Computed values

crystal & space group & system & theory & E_vac − E_F [eV] \\
\hline
rhombohedral AuSn2Sb & R-3m & (11-20)-oriented surface, 6.3 Å thick layer & TM & 4.26 \\
orthorhombic Ti3MoRh & Cmcm & (001)-oriented surface, 8.8 Å thick layer & DFT-PBEsol & 4.52 \\
Ga3Al2P4Sb & Imm2 & (010) surface, 5.9 Å film & DFT-HSE06 & 5.01 \\
RuRh5Al6 & Immm & (001) surface, 12.6 Å film & HSE03 & 4.72 \\
cubic TiMo3 & Fm-3m & (110)-oriented surface, 11.0 Å thick layer & r²SCAN+SOC & 4.51 \\
orthorhombic Sr3Ga4 & Immm & (100)-oriented surface, 4.3 Å thick layer & DFT-HSE06 & 2.51 \\
CaPtGe & P-62m & (10-10) surface, 18.2 Å film & DFT-r2SCAN & 2.82 \\
NbW4Mo & C2/m & (100) surface, 11.7 Å film & DFT-HSE06 & 4.29 \\
CsF2 & - & (001) film, about 11 Å thick & DFT-PBEsol & 6.94 \\
rhombohedral Sc2Hf2Co3 & R-3m & (10-11)-oriented surface, 11.2 Å thick layer & DFT-r2SCAN & 3.20 \\
monoclinic Pd7Au5 & C2/m & (100)-oriented surface, 6.4 Å thick layer & GAM & 4.97 \\
hexagonal Hf2CBi & P63/mmc & (11-20)-oriented surface, 6.8 Å thick layer & AM05 & 3.59 \\
YPdNiIn & - & (110) film, about 9 Å thick, with Tl for the outermost In & HISS+SOC & 3.46 \\
monoclinic Pd4CuSn & C2/m & (010)-oriented surface, 17.2 Å thick layer & DFT-PBEsol & 4.62 \\
monoclinic Ta5Pt & C2/m & (110)-oriented surface, 6.3 Å thick layer & BEEF-vdW & 4.09 \\
tetragonal Y4IrAg3 & P4/mmm & (110)-oriented surface, 9.9 Å thick layer & r²SCAN+rVV10 & 3.40 \\
orthorhombic Ca3RhCu & Pmmn & (001)-oriented surface, 19.4 Å thick layer & rVV10 & 3.53 \\
tetragonal MgNbPt2 & P4/mmm & (110)-oriented surface, 6.1 Å thick layer & r²SCAN+SOC & 4.39 \\
orthorhombic ScRhSi3 & Cmmm & (100)-oriented surface, 7.8 Å thick layer & HSE12s & 4.68 \\
monoclinic Sc2Cu2Zn3 & C2/m & (100)-oriented surface, 8.3 Å thick layer & DFT-PBEsol & 3.48 \\
cubic MgHfNiZn & F-43m & (110)-oriented surface, 8.9 Å thick layer & DFT-HSE06 & 4.06 \\
SrPtAgGa2 & P4/nmm & (100) surface, 6.6 Å film & DFT-HSE06 & 3.61 \\
monoclinic Au2Ag8In & C2/m & (001)-oriented surface, 18.7 Å thick layer & HISS & 4.18 \\
MoIr & P4/mmm & (110) surface, 3.9 Å film & DFT-PBEsol & 4.65 \\